| Crystal | Space group | Case | Functional | Remark | Result |
|---|---|---|---|---|---|
| gas-phase silylation SiH(N(CH3)2)3 + Si2H6 → CH3N(CH3)SiH(SiH3)N(CH3)CH3 + SiH3N(CH3)2 | - | - | PBE0-D3(BJ)//ωB97X-D3(BJ) | not checked against measurements | enthalpy change from reactants to products at 298 K 32.9 kJ mol⁻¹ |
| HfO2(001) (monoclinic, fluorinated, bridging F: 7.6 nm⁻²) | - | surface Hf atom (bonded to 4 O and 2 F, and to Cl of the adsorbate; 1.1 Å below the adsorbate-free surface's top heavy atom) beside intact adsorbed Cl2, adsorbed at an areal density of 0.95/nm² | r2SCAN ΔSCF on r2SCAN+rVV10 geometries | its lab check passed, but had no case like this; one of several forms of this termination; the surface is metastable, as it has a lower form; its calibration, in a metal, may not carry over; less sure for a transition metal in a compound | BE(Hf 4f7/2) relative to E_vac of the surface prior to adsorption (single-line experimental calibration) 22.70 eV |
| otherwise H-covered Si(001)-2×1 | - | band of the symmetric Si-H stretch of SiH3 bonded to Si (one mode per cell) at the reacting site after the step Si2H6(g) → SiH3* + SiH3* (at the two atoms of one dimer (bare Si and bare C)), 2.4 nm² cell | rev-vdW-DF2 | not checked against measurements; the product may have lower forms | infrared band strength per cell for out-of-plane polarisation 4.2 km/mol |
| a-In-Ga-O (cation ratio In:Ga = 2:1) | - | O atom (neighbours Ga at 1.98 Å (which has 5 O), In at 2.11 Å (6 O), In at 2.16 Å (6 O), In at 2.19 Å (6 O)), defect-free, melt-quenched sample 5 | DFT-r2SCAN | not checked against measurements; a learned potential made the glass | initial-state chemical shift of the O 1s binding energy from its mean in the defect-free film 0.07 eV |
| SiH3N(CH3)2 adsorbed on Si-terminated tetragonal MoSi2(112) precovered with 1.8 C6H6 per nm² | - | 1.65 nm² cell | rev-vdW-DF2 | an adsorbed state may be short-lived | shortest N–Si bond length between adsorbate and surface 2.07 angstrom; longest C-N bond length in the adsorbate 1.50 angstrom; N–Si bond length in the adsorbate 1.83 angstrom; longest Si-H bond length in the adsorbate 1.50 angstrom |
| RhCp-covered Rh (100) surface | - | 1.82 nm² surface supercell | rev-vdW-DF2 | - | work function at an adsorbate density of 2.8 nm⁻² 4.09 eV; Δq_Bader per adsorbate (mean, negative for electron gain) at 2.8 nm⁻² 0.08 e; work function at an adsorbate density of 3.3 nm⁻² 3.86 eV; Δq_Bader per adsorbate (mean, negative for electron gain) at 3.3 nm⁻² -0.04 e; work function at an adsorbate density of 3.9 nm⁻² 3.73 eV; Δq_Bader per adsorbate (mean, negative for electron gain) at 3.9 nm⁻² -0.04 e |
| reaction Ir(EtCp)(cod)* → Ir(cyclo[C(CHCH3)CHCHCHCH])(cod)* + H* on Ir(211) precovered with 5.5 H per nm² | - | 1.82 nm² cell, cod: 1,5-cyclooctadiene | harmonic transition-state theory on optB88-vdW//rev-vdW-DF2 | the same calculation in rev-vdW-DF2 missed its lab check on clean surfaces' barriers; any barrier to entering the layer is left out; may be too fast, as any rise to the separated fragments isn't counted | log10 of the probability of reaction per impinging gas molecule at 300 °C, provided the layer does not block it 0.0 |
| the aqueous cleavage of the Si-Ge bond of Si(OH)-Ge at a corner of a ten-atom cage cut from silicon and capped with H, as on a (111) face, with Si elsewhere (a cluster model of SiGe) by OH⁻ | - | 3 further explicit waters, etchant at 1 mol/L, direct path with no adduct | ωB97M-V/SMD//B3LYP-D4 | this method missed its lab check; ωB97M-V's barriers for Ge and SiGe are far above those from measured etch rates | in vacuo electronic energy contribution to the free energy of activation at 25 °C 23.3 kJ mol⁻¹; continuum solvation contribution to the Gibbs energy of activation at 25 °C 28.6 kJ mol⁻¹; ΔZPVE term in ΔG‡ (25 °C) -0.7 kJ mol⁻¹; ΔH_therm contribution to ΔG‡(25 °C) -4.6 kJ mol⁻¹; entropic contribution (−TΔS‡) to the Gibbs free energy of activation at 25 °C 12.9 kJ mol⁻¹ |
| wurtzite AlN | P63mc | C on N's site next to Mg on Al's site, charge +1, spin 1/2, about C1 symmetry, nucleus: Al with 3 N at 1.85 to 1.90 Å and 1 C at 2.25 Å, 2.25 Å from the atom with the most spin | r2SCAN on HSE06 geometries | this charge is never the stable one | ²⁷Al nuclear quadrupole coupling constant (NQCC) 13.8 MHz; spin-up minus spin-down electron count in the atom's Voronoi cell 0.036 electrons |
| corundum (Al2O3) | - | aluminum-site antimony, q = -2, with off-site relaxation of the antimony atom | r2SCAN + T-matrix | not checked against measurements; the defect's scattering is probably a little low; a charged defect's resonance can depend on the cell's size; the change in the bonds probably reaches beyond the atoms calculated | lowest resonance frequency in phonon scattering from the phase shifts, including broad resonances 4.0 THz |
| GaSe-type In2SeTe bilayer in AbbA CbbC stacking with the layers facing each other through their Te planes, each layer Te-In-In-Se from the interface outward | - | stacking written from the bottom layer up, anion sites capitalized | rev-vdW-DF2 | not checked against measurements | absolute VBM position (referenced to the vacuum above) -5.660 eV; energy of the conduction band bottom with the top-side vacuum level set to zero -4.932 eV |
| RuOF4* → RuF4* + O* on Ru(0001) precovered with 13.8 Al/nm² | - | 1.02 nm² surface supercell | optB88-vdW//rev-vdW-DF2 | the same calculation in rev-vdW-DF2 missed its lab check on clean surfaces' barriers; an adsorbed state may be short-lived; it may split as it lands; no saddle, as the path falls straight to the products; further bonds break past the saddle; the top lies below the separated reactants or products | top of the proposed energy profile, referenced to the adsorbed reactant -0.08 eV |
| (101) face of alpha-cristobalite SiO2 carrying 4.9 hydroxyls per square nanometre as single silanols | - | C atom (in a molecule with no bond to the surface; bonded to 2 H and 2 C) of intact adsorbed Si(nPr)(OMe)3, adsorbed at an areal density of 0.61/nm² | r2SCAN+rVV10 | - | minimum bond distance r_min(C–H) 1.09 angstrom; d_max(C–H) 1.10 angstrom; minimum bond distance r_min(C–C) 1.52 angstrom; longest C–C bond length 1.53 angstrom; height above the topmost non-hydrogen atom of the adsorbate-free surface 4.8 angstrom |
| an SnS-type monolayer of SnGeSeTe (Ge and Se above, Sn and Te below) | - | in a form with the polar displacement along the diagonal, on its own relaxed lattice | DFT-r2SCAN | not checked against measurements; the gap closes away from the polar form, so it's sensitive to the k-mesh | energy difference ΔE relative to the polar phase 83.28 meV per 4-atom cell |
| interstitial Ir in porous organosilicate glass (SiCOH) (methyl:Si ratio 2:3) | - | EF at midgap | HSE06 on r2SCAN geometries | not checked against measurements; the glass is a bond-switching model | stable charge state q 1 e |
| dissociation of adsorbed Ta(CH3)2Cl2 to adsorbed Ta(CH3)Cl2 and CH3 on N-terminated ε-TaN(10-11) | - | - | rev-vdW-DF2 | this method missed its lab check; an earlier saddle may be higher | ETS − EIS, with the adsorbed reactant as initial state 0.33 eV |
| a-In–Ga–Zn–O with cation ratio In:Ga:Zn = 2:1:3 | - | 12 Ga atoms, defect-free, melt-quenched sample 3 | DFT-r2SCAN | not checked against measurements; a learned potential made the glass | initial-state contribution to the gallium 1s binding-energy shift, averaged over the 9 atoms bonded to 4 O and referenced to the average of all gallium atoms 0.03 eV; initial-state contribution to the gallium 1s binding-energy shift, averaged over the 3 atoms bonded to 5 O and referenced to the average of all gallium atoms -0.08 eV |
| gas-phase dissociative electron attachment e⁻ + Hf(NMe2)3(O2CH) → Hf(NMe2)2(O2CH)⁻ + NMe2 | - | - | ωB97M-V//ωB97X-D3(BJ) | not checked against measurements | reaction threshold energy from thermochemistry at 0 K 3.84 eV |
| Ni2Al3 | P-3m1, no. 164 | interstitial bromine diffusion, ground state Br_Ni with the Ni atom pushed out, fast direction lying in (001), p(HBr) = p(H2) = 1 bar, infinite dilution, compound formation suppressed | r2SCAN+rVV10 + harmonic transition-state theory on rescaled r2SCAN geometries and vibrations | not checked against measurements; the lowest interstitial has a host atom off its site, which may take a high barrier to reach; one saddle of the network is mostly a move of host atoms, with an assumed prefactor; reaching this path from the most stable site may cost more | log₁₀ of the permeability Φ (atoms m⁻¹ s⁻¹) at 100 °C -46.9; log₁₀ of the permeability Φ (atoms m⁻¹ s⁻¹) at 400 °C -18.4; log₁₀ of the permeability Φ (atoms m⁻¹ s⁻¹) at 800 °C -5.1 |
| a single Sn adatom at a B step (with a triangular microfacet) of Ag(111) | - | - | DFT-PBEsol | the same calculation in r2SCAN+rVV10 missed its lab check on metal adatoms; the adatom is metastable, as it's lower once it enters or rearranges the surface | Ead at the lower side of the step edge (isolated-atom reference, negative = stable) -4.078 eV |
| CuZn | Pm-3m, no. 221 | (100) face, Cu atom 1.37 Å below the topmost atom on the Zn-terminated face of a relaxed 17.5 Å thick (1×1) slab, opposite face Cu-terminated, cleaved between planes 1.46 Å apart | DFT-r2SCAN | - | outward displacement from the ideal bulk position 0.03 angstrom; in-plane displacement from the bulk position 0.00 angstrom; QTAIM atomic charge -0.24 e; shortest copper-zinc distance 2.477 angstrom |
| SiO2/Si3N4 stack | - | O atom (bonded to 2 Si at 1.63 to 1.70 Å with an angle of 132°; 1.6 Å from the defect's centre; 0.7 Å into the amorphous Si3N4 from the interface) at a regular Si atom (as a self-trapping site) (charge -2; 1.0 Å into the amorphous Si3N4 from the interface) in a stack | HSE06 ΔSCF | atoms' shifts narrowly missed their lab check; one small model of the interface; a lower structure may be missing | O 1s binding energy shift with respect to the same atom without the defect -1.89 eV |
| silicon-rich amorphous SiN:H containing 13 at.% hydrogen (modeled as Si52N56H16) | - | reaction Si-H + HCl → Si-Cl + H2 of one molecule with one Si-H bond, at one 1.49 Å bond picked as typical, with the attacked Si bonded to 1 H, 1 N and 2 Si, and the leaving H to 1 Si, in the product | r2SCAN+rVV10 | the glass is a bond-switching model | QTAIM charge of the attacked Si center 1.20 e; q_Bader(Cl of the molecule) -0.77 e |
| reaction Al(hfac)(CH3)2* → Al(hfac)(CH3)* + CH3* on Al/Cu-terminated η2-CuAl(001) (axes b < c < a) | - | hfac: hexafluoroacetylacetonate | harmonic transition-state theory on optB88-vdW//rev-vdW-DF2 | the same calculation in rev-vdW-DF2 missed its lab check on barriers | log10(k1/s⁻¹), forward step, T = 200 °C 6.5; log10(k1/s⁻¹), forward step, T = 300 °C 7.6; log10(k1/s⁻¹), forward step, T = 400 °C 8.4; log10 of the backward rate constant in site⁻¹ s⁻¹ at 300 °C and unit coverages 1.6; log10 γ at 300 °C, γ = reaction probability per gas-surface collision 0.0 |